Calculated properties

We ran LAK ΔSCF on r2SCAN geometries on an O atom (neighbours Ga at 1.81 Å (which has 4 O), Zn at 1.93 Å (4 O), Ga at 2.02 Å (4 O); 2.62 Å from the defect) at interstitial H (charge -1; as H on metal; nearest metals Ga at 1.6 Å, Zn at 2.7 Å, Ga at 3.1 Å, Ga at 3.2 Å and Zn at 3.3 Å) in amorphous oxide with a metal composition of In:Ga:Zn = 1:4:1 (remark: not checked against measurements; a learned potential made the glass; usually not the lowest form at this charge; without the cell's charged background, about 0.2 eV higher per unit of positive charge) and found that its XPS chemical shift ΔE$_b$ of the O 1s level relative to its mean in the defect-free film is -0.52 eV.

We ran r2SCAN+rVV10 on EtOH adsorbed on β-Si3N4(10-10) with 4.5 NH2 and 4.5 NH per nm² (0.76 intact molecules per nm²) and found that its q$_{ads}$ (Bader, net) is -0.05 e and its vacuum level shift ΔE$_{vac}$ due to adsorption is 0.15 eV.

When the reaction SiCl4* → SiCl3* + Cl* on Rh(100) is calculated with harmonic transition-state theory on RPBE//rev-vdW-DF2 (remark: the saddle is mainly another motion than the bond's breaking; further bonds break past the saddle), the log10 of the reverse reaction rate per site in s⁻¹ at unit coverages and 300 °C is -5.0 and the log10 of the fraction of gas-phase collisions with the surface that lead to reaction at 300 °C is -11.2.

When the aqueous cleavage of the Si-O bond of Si(CH2Cl)(CH3)2-OSiH3 (a cluster model of a silylated oxide or low-k film) by F⁻ (3 further explicit waters, etchant at 1 mol/L, associative path) is calculated with LC-ωPBE-D3(BJ)/SMD//B3LYP-D4 (remark: this method missed its lab check), the ΔG$_{RC}$ relative to isolated reactants (T = 25 °C) is 37.4 kJ/mol, the free energy of the Si–F bond-forming transition state TS1 relative to the isolated reactants at 25 °C is 90.7 kJ/mol, the free energy of the adduct intermediate relative to the isolated reactants at 25 °C is 79.1 kJ/mol, the Gibbs free energy of TS2 (Si–O bond cleavage) relative to the separated reactants at 25 °C is 93.8 kJ/mol and the Gibbs free energy of the product complex relative to the separated reactants at 25 °C is 76.1 kJ/mol.

We ran harmonic transition-state theory on optB88-vdW//rev-vdW-DF2 on the reaction AlH3(N(CH3)3)* → AlH2(N(CH3)3)* + H* on Ir(111) precovered with 1.9 hfac per nm² (1.61 nm² cell, hfac: hexafluoroacetylacetonate) (remark: the same calculation in rev-vdW-DF2 missed its lab check on clean surfaces' barriers; may be too fast, as any rise to the separated fragments isn't counted) and found that its log10 γ (reaction probability per gas-phase collision with the surface, no blocking by the layer, 300 °C) is 0.0.

When the homogeneous gas-phase protolytic reaction between GaH$_2$F and H$_2$ producing GaH$_3$ and HF is calculated with transition-state theory with Eckart tunneling on ωB97M-V//ωB97X-D3(BJ) (remark: this method missed its lab check on rates), the decadic logarithm of the reaction rate constant in cm³ per molecule per second at 100 °C in the high-pressure limit is -26.1, the decadic logarithm of the reaction rate constant in cm³ per molecule per second at 200 °C in the high-pressure limit is -23.1, the decadic logarithm of the reaction rate constant in cm³ per molecule per second at 300 °C in the high-pressure limit is -21.2 and the decadic logarithm of the reaction rate constant in cm³ per molecule per second at 400 °C in the high-pressure limit is -19.8.

When an O atom (bonded to 3 Si at 1.67 to 1.79 Å; bonded to the added Si; 1.3 Å into the amorphous SiO2 from the interface) at Si on C's site (charge +2; 0.3 Å into the 4H-SiC from the interface) in a stack of SiO$_2$/4H-SiC(11$\bar{2}$0) interface is calculated with hybrid DFT (HSE06) (remark: one small model of the interface; includes a wider rearrangement of the stack; atoms move off their sites), the ground-state O partial charge from intrinsic atomic orbitals is -0.85 e.

We ran RPBE on O vacancy in the vicinity of the a-In$_3$GaZn$_2$O$_8$/a-HfO$_2$ interface (2.0 Å into the amorphous In3GaZn2O8 from interface 2, total charge 0, reaction: the O vacancy + H2 → 2 H on its cations) (remark: one path at one site in one model; only one step of a longer route, starting from an intermediate; not checked against measurements) and found that its energy of the initial state with respect to the neutral site plus free H$_2$ is 1.24 eV and its E$_{TS}$ relative to neutral site + H$_2$(g) is 2.01 eV.